DFT results

formula  case  method  remark  infrared intensity (per cell, field normal to the surface) [km/mol]
clean Si(001)-2×1  band of the antisymmetric Si-H stretch of SiH3 bonded to Si (2 modes per cell) at the reacting site after the step SiH4(g) → SiH3* + H* (at the two atoms of one dimer (bare Si and bare Si)), 2.4 nm² cell  r2SCAN+rVV10  not checked against measurements; this method's intensities are noisy on Si and Ge, and weak ones by twofold or more; the product may have lower forms  15
amorphous SiO2 with 4.1 OH per nm²  band of the bend of OH bonded to Si (the lower in wavenumber of 2 such; one mode per cell) at the reacting site before the step O-H* + O-Hf(NEtMe)3* → (O)2Hf(NEtMe)2* + HNEtMe (earlier: Hf(NEtMe)4 binds at O-H and loses NEtMe as HNEtMe), 1.5 nm² cell  r2SCAN+rVV10  not checked against measurements; one small patch, and a learned potential made the glass  1.9